First-principles data

We ran binary-encounter-Bethe (BEB) theory on Hartree-Fock orbitals with an ωB97M-V threshold on gaseous 1,3,5-C6H3F3 (name: 1,3,5-trifluorobenzene) (remark: not checked against measurements) and found that its total electron-impact ionization cross section Q_ion(70 eV) is 12.4 Å², its total electron-impact ionization cross section Q_ion(100 eV) is 12.8 Å², its total electron-impact ionization cross section Q_ion(200 eV) is 11.0 Å², its total electron-impact ionization cross section Q_ion(500 eV) is 6.93 Å² and its total electron-impact ionization cross section Q_ion(1000 eV) is 4.33 Å². We ran binary-encounter-Bethe (BEB) theory on Hartree-Fock orbitals with an ωB97M-V threshold on gaseous Pd(hfac) (name: (hexafluoroacetylacetonato)palladium) (remark: not checked against measurements; its ionization threshold is unsure; Hartree-Fock's electronic state may differ from DFT's) and found that its total electron-impact ionization cross section Q_ion(70 eV) is 18.8 Å², its total electron-impact ionization cross section Q_ion(100 eV) is 20.0 Å², its total electron-impact ionization cross section Q_ion(200 eV) is 18.1 Å², its total electron-impact ionization cross section Q_ion(500 eV) is 11.9 Å² and its total electron-impact ionization cross section Q_ion(1000 eV) is 7.53 Å². When gaseous GaH(OMe) (name: hydrido(methoxo)gallium) is calculated with binary-encounter-Bethe (BEB) theory on Hartree-Fock orbitals with an ωB97M-V threshold (remark: not checked against measurements), the total electron-impact ionization cross section Q_ion(70 eV) is 7.75 Å², the total electron-impact ionization cross section Q_ion(100 eV) is 7.67 Å², the total electron-impact ionization cross section Q_ion(200 eV) is 6.35 Å², the total electron-impact ionization cross section Q_ion(500 eV) is 3.97 Å² and the total electron-impact ionization cross section Q_ion(1000 eV) is 2.51 Å². When gaseous GaMe3(OMe2) (name: (dimethyl ether)trimethylgallium) is calculated with binary-encounter-Bethe (BEB) theory on Hartree-Fock orbitals with an ωB97M-V threshold (remark: not checked against measurements), the total electron-impact ionization cross section Q_ion(70 eV) is 19.5 Å², the total electron-impact ionization cross section Q_ion(100 eV) is 19.1 Å², the total electron-impact ionization cross section Q_ion(200 eV) is 15.4 Å², the total electron-impact ionization cross section Q_ion(500 eV) is 9.22 Å² and the total electron-impact ionization cross section Q_ion(1000 eV) is 5.69 Å². When gaseous HfCp2H2 (name: bis(cyclopentadienyl)dihydridohafnium) is calculated with binary-encounter-Bethe (BEB) theory on Hartree-Fock orbitals with an ωB97M-V threshold (remark: not checked against measurements; Hartree-Fock's electronic state may differ from DFT's), the total electron-impact ionization cross section Q_ion(70 eV) is 26.3 Å², the total electron-impact ionization cross section Q_ion(100 eV) is 25.4 Å², the total electron-impact ionization cross section Q_ion(200 eV) is 20.0 Å², the total electron-impact ionization cross section Q_ion(500 eV) is 11.7 Å² and the total electron-impact ionization cross section Q_ion(1000 eV) is 7.06 Å². When gaseous AlMe3(SMe2) (name: (dimethyl sulfide)trimethylaluminium) is calculated with binary-encounter-Bethe (BEB) theory on Hartree-Fock orbitals with an ωB97M-V threshold (remark: not checked against measurements), the total electron-impact ionization cross section Q_ion(70 eV) is 21.9 Å², the total electron-impact ionization cross section Q_ion(100 eV) is 20.9 Å², the total electron-impact ionization cross section Q_ion(200 eV) is 16.1 Å², the total electron-impact ionization cross section Q_ion(500 eV) is 9.20 Å² and the total electron-impact ionization cross section Q_ion(1000 eV) is 5.52 Å². We ran binary-encounter-Bethe (BEB) theory on Hartree-Fock orbitals with an ωB97M-V threshold on gaseous GeH2I2 (name: diiodogermane) (remark: not checked against measurements) and found that its total electron-impact ionization cross section Q_ion(70 eV) is 14.2 Å², its total electron-impact ionization cross section Q_ion(100 eV) is 12.9 Å², its total electron-impact ionization cross section Q_ion(200 eV) is 9.29 Å², its total electron-impact ionization cross section Q_ion(500 eV) is 5.06 Å² and its total electron-impact ionization cross section Q_ion(1000 eV) is 2.97 Å². We ran binary-encounter-Bethe (BEB) theory on Hartree-Fock orbitals with an ωB97M-V threshold on gaseous Zn(OSiMe3)2 (name: bis(trimethylsiloxo)zinc) (remark: not checked against measurements) and found that its total electron-impact ionization cross section Q_ion(70 eV) is 27.7 Å², its total electron-impact ionization cross section Q_ion(100 eV) is 27.4 Å², its total electron-impact ionization cross section Q_ion(200 eV) is 22.2 Å², its total electron-impact ionization cross section Q_ion(500 eV) is 13.4 Å² and its total electron-impact ionization cross section Q_ion(1000 eV) is 8.25 Å².